Calculated properties

Q: What does PBEsol give for BaAg2SnSe4 (010) (space group I222) (d_slab = 11.1 Å)?
A: The mean NN distance is 2.620 Å, the slab thickness between the outermost nuclei is 10.59 Å and the minimum interatomic distance is 2.508 Å.